First-principles data

When the reaction Ru(CH3)Cp(CO)2(g) + 14 H2O(g) → Ru(s) + 8 CO2(g) + 18 H2(g) is calculated with optB88-vdW//rev-vdW-DF2 (remark: this method missed its lab check, putting depositions too far uphill), the electronic reaction energy is 4.67 eV, the reaction free energy with each gas at 1 bar (200 °C) is -3.84 eV, the reaction free energy with each gas at 1 bar (300 °C) is -4.96 eV and the reaction free energy with each gas at 1 bar (400 °C) is -6.13 eV.